Calculated properties

Calculations on an adlayer of CO on Rh(211) (1.07 nm² cell) with rev-vdW-DF2 (remark: a forced packing, past saturation) yield a work function at an adsorbate density of 16.9 nm⁻² of 6.84 eV and a mean Bader charge per adsorbate at 16.9 per nm² of -0.15 e. With r2SCAN, we obtain for Cd_Al in AlN (charge -1) a d(Cd–N) for the 3 closest N atoms of 2.17 Å, a k_stretch(Cd–N) for the 3 nearest N atoms of 7.9 eV/Å², a distance between Cd and its 4th closest N neighbour of 2.19 Å and a Cd–N stretching force constant for the 4th nearest N atom of 6.8 eV/Å². Calculations on the gas-phase ion-pair formation e⁻ + Hf(SiMe3)Cl3 → HfCl3⁻ + SiMe3⁺ + e⁻ with ωB97M-V//ωB97X-D3(BJ) (remark: not checked against measurements) yield a thermodynamic energy threshold E_thr at 0 K of 7.46 eV. Calculations on a neutral Na atom interacting with a neutral Si atom in vacuum (lowest electronic state found, relative to the separate atoms) with scalar-relativistic MP2 (remark: not checked against measurements) yield an interatomic potential at 1.4 Å of 9.748 eV, an interatomic potential at 1.5 Å of 7.096 eV, an interatomic potential at 1.6 Å of 5.024 eV, an interatomic potential at 1.8 Å of 2.056 eV, an interatomic potential at 2 Å of 0.248 eV and an interatomic potential at 2.2 Å of -0.748 eV. Calculations on an O atom (bonded to 1 In, 1 Ga and 2 Zn at 1.86 to 2.44 Å) in amorphous InGaZnO4 quenched at 270 K/ps (defect-free, quenched sample 7) with r2SCAN with semicore states (remark: such values missed their lab check; a learned potential made the glass; the sign means little, as η is near 1) yield a C_Q(¹⁷O) of 2.84 MHz. With CCSD(T)//ωB97X-D3(BJ), we obtain for the loss of CO from Ru(CO)2(PH3) to give Ru(CO)(PH3) in the gas phase (remark: not checked against measurements; a ground state's spin is unsure) a BDE at 0 K of 2.05 eV. With r2SCAN+rVV10, we obtain for zinc blende GaN with B on 25% of the cation sites (stress-free, one quasi-random Ga36B12N48 cell) (remark: not checked against measurements) a lattice parameter a of 4.278 Å. Calculations on the gas-phase dissociative electron attachment e⁻ + n-C3F7OCF=CF2 → CF2CFOCF2CF2 + CF3⁻ (parent molecule: perfluoro(propyl vinyl ether)) with ωB97M-V//ωB97X-D3(BJ) (remark: not checked against measurements) yield a thermodynamic energy threshold E_thr at 0 K of 2.17 eV. Calculations on SiH2(NMe2)2 adsorbed on hydroxylated α-Al2O3(0001), with 15.3 bridging OH per nm² (coverage 0.73 per nm², intact) with rev-vdW-DF2//r2SCAN+rVV10 (remark: not checked against measurements) yield an adsorbate binding energy Eb (more negative = stronger binding) of -0.61 eV. Calculations on the elementary step SiHBr2* + * → SiHBr* + Br* on TaSi2(10-12) with Si termination with rev-vdW-DF2 (remark: not checked against measurements; the surface itself rearranges) yield a ΔEr (each adsorbed species calculated separately) of -0.78 eV. Calculations on In_i diffusion in monoclinic HfO2 (path: the lowest for long-range travel within one plane, charge +3) with HSE06 (remark: not checked against measurements) yield a migration energy of 2.30 eV. Calculations on the elementary step *N(CH3)2 + *CH3OH → *HN(CH3)2 + *CH3O on the Mo(321) surface with optB88-vdW//rev-vdW-DF2 (remark: the same calculation in rev-vdW-DF2 missed its lab check) yield an activation barrier with respect to the separately adsorbed reactants of 0.47 eV. With r2SCAN-D4/SMD//B3LYP-D4, we obtain for the reaction in which aqueous H2O2 oxidizes the silicon–silicon bond of the SiH2(OH)-Si(SiH3)(GeH3)2 cluster model for SiGe (3 further explicit waters, etchant at 1 mol/L, multistep oxidation) (remark: this method missed its lab check) a free energy of the pre-reaction complex with respect to the isolated reactants at 25 °C of 19.8 kJ/mol, a relative free energy ΔG of the adduct IM1 at 25 °C (separated reactants taken as zero) of 61.6 kJ/mol, a Gibbs free energy change from the separated reactants to the second intermediate, an adduct, at 25 °C of 39.2 kJ/mol, a Gibbs energy of the third transition state relative to the separated reactants (Si-O forms, Si-Si breaks, O-O breaks and H transfer, 25 °C) of 45.4 kJ/mol and a Gibbs free energy of the product complex relative to the separated reactants at 25 °C of -472.2 kJ/mol. Calculations on a free-standing (100) film of 6 cation layers cut from rutile (P42/mnm) TiO2 (2×2 cell, with 3 HF taken up on each face per 54 Å² cell) with r2SCAN+rVV10 (remark: not checked against measurements) yield a distance between cation planes 1 and 2, counting inward from the surface (average of top and bottom faces) of 2.296 Å, a distance between cation planes 2 and 3, counting inward from the surface (average of top and bottom faces) of 2.313 Å and a distance between cation planes 3 and 4, counting inward from the surface (average of top and bottom faces) of 2.293 Å. Calculations on gaseous LuH3 (name: lutetium trihydride) with binary-encounter-Bethe (BEB) theory on Hartree-Fock orbitals with an ωB97M-V threshold (remark: not checked against measurements; Hartree-Fock's electronic state may differ from DFT's) yield a total electron impact ionisation cross-section at 70 eV of 6.25 Å², a total electron impact ionisation cross-section at 100 eV of 5.92 Å², a total electron impact ionisation cross-section at 200 eV of 4.72 Å², a total electron impact ionisation cross-section at 500 eV of 3.01 Å² and a total electron impact ionisation cross-section at 1000 eV of 2.00 Å². With r2SCAN+rVV10, we obtain for wurtzite AlN with Mg on 16.7% of the cation sites and Ta on 8.33% of the cation sites ((0001) film at -2% biaxial strain, one quasi-random Al36Mg8Ta4N48 cell, uniform polarization reversal through the layered hexagonal structure) (remark: not checked against measurements) a polarization reversal barrier of 476.2 meV per formula unit, a ΔE between final and initial polarization states, E_final − E_initial, with dopants kept on their original sites of 6.5 meV per formula unit and a spontaneous polarisation along c, taken as half the switched charge of 137.5 μC/cm2. With binary-encounter-Bethe (BEB) theory on Hartree-Fock orbitals with an ωB97M-V threshold, we obtain for gaseous AlH(NEt2) (name: (diethylamido)hydridoaluminium) (remark: not checked against measurements) a rate coefficient for ionization by electron impact (Maxwell–Boltzmann distribution, k_BT_e = 2 eV) of 9.3e-16 m³/s, a rate coefficient for ionization by electron impact (Maxwell–Boltzmann distribution, k_BT_e = 3 eV) of 5.2e-15 m³/s, a rate coefficient for ionization by electron impact (Maxwell–Boltzmann distribution, k_BT_e = 5 eV) of 2.7e-14 m³/s and a rate coefficient for ionization by electron impact (Maxwell–Boltzmann distribution, k_BT_e = 10 eV) of 1.2e-13 m³/s. Calculations on gas-phase negative ion formation via e⁻ + AsCl3 → AsCl2⁻ + Cl with ωB97M-V//ωB97X-D3(BJ) (remark: not checked against measurements; a ground state's spin is unsure) yield a thermodynamic energy threshold E_thr at 0 K of 1.38 eV. With HSE06, we obtain for substitutional defect Te_S in an unsupported GaS sheet one monolayer thick (remark: such sites, shapes and spins missed their lab check) a M_tot (spin only, q = +1) of 1 Bohr magnetons, a nearest-neighbor distance of the Te atom (to Ga) in the +1 charge state of 2.61 Å, a QB(Te) at q = +1 of -0.45 e, a M_tot (spin only, q = 0) of 0.0 Bohr magnetons, a nearest-neighbor distance of the Te atom (to Ga) in the 0 charge state of 2.62 Å and a QB(Te) at q = 0 of -0.48 e. Calculations on the aqueous conversion of [Co(H2P2O7)(H2O)4] (octahedral, quartet, ligand bound by 2 phosphoryl O, protonated at phosphoryl O ×2) to [Co(H2P2O7)(H2O)5] (octahedral, quartet, ligand bound by 1 phosphoryl O, protonated at phosphoryl O ×2) (balanced by liquid water; ligand, in any protonation state: pyrophosphate) with PBE0-D3(BJ)/SMD//B3LYP-D4 with no outer waters (remark: not checked against measurements) yield a standard Gibbs free energy change at 25 °C of 8.2 kJ/mol. With r2SCAN+rVV10, we obtain for the antipolar Pbca phase of Hf0.5Zr0.5O2 with Zn substituted on 6.25% of the cation sites and 3.12% of the O sites vacant for charge compensation (stress-free, one quasi-random Hf15Zr15Zn2O62 cell) (remark: not checked against measurements) a minimum pseudocubic lattice parameter of 5.004 Å, a middle pseudocubic lattice parameter of 5.084 Å and a long-axis lattice parameter of the pseudocubic cell of 5.224 Å. Calculations on P at the Ir(111)/TiN(111) coincidence interface with Ti-terminated TiN (most stable site, one solute atom per 1.02 nm², matched at 16:13 surface cells, rotated by 13.9°, TiN strained by 0.8% and 0.8%) with r2SCAN (remark: an idealized interface, with no sites tried inside the TiN) yield a nearest Ir neighbour distance from the P solute of 2.35 Å, a nearest Ti neighbour distance from the P solute of 2.42 Å, a QTAIM charge of the P solute of -0.11 e and a phosphorus solute atomic volume from Voronoi analysis of 13.3 Å3. Calculations on bis(tert-butylimido)bis(dimethylamido)molybdenum adsorbed on a full inhibitor layer of butanal (bound by butanal → C4H8O*; 0.9 per nm²) on amorphous Si3N4 film surface with NH2 and NH site densities of 4.3 and 4.3 nm⁻², respectively (1.16 nm² cell) with rev-vdW-DF2//r2SCAN+rVV10 (remark: not checked against measurements; crowded by its periodic images; one patch of a glass that a learned potential made; the slab has a lower form) yield an energy of molecular adsorption, with negative values meaning bound of -1.09 eV. Calculations on As on In's site in free-standing monolayer InSe with rev-vdW-DF2 (remark: its spin or shape changed in this method; a lower bound, as the guest's own compounds aren't counted; not checked against measurements) yield a neutral defect formation energy under In-rich conditions, with μ_As referenced to solid As of 1.82 eV and a neutral defect formation energy under Se-rich conditions, with μ_As referenced to solid As of 0.93 eV.